Simulation summary

r2SCAN predicts that Sc-site Hf (site 2 of 3) in Sc5Si6 [P2/m, no. 10] (1 in 20) has a DOS within ~0.4 eV of E_F of 0.404 states/eV per atom.
HSE06 gives Au substituting for Pt (next to 11 Fe and 1 Mn) in MnFe8Pt3 [P2/m] (1 in 6) (remark: not the ground state) a DOS within ~0.4 eV of E_F of 0.323 states/eV per atom, a spin polarisation of the electronic states near the Fermi level of -49.19 %, a net spin magnetic moment per cell of 58.89 μB and a max. atomic spin moment m_s of 3.990 μB.
r2SCAN predicts that a neutral Ge vacancy (5-fold site) in Ca2PdCu4Ge3 [P-4m2] (30-atom cell) has a DOS within ~0.4 eV of E_F of 0.400 states/eV per atom.
PBEsol gives a neutral Ta vacancy in TiTaNb6 [Amm2] (32-atom cell) a DOS within ~0.4 eV of E_F of 1.320 states/eV per atom.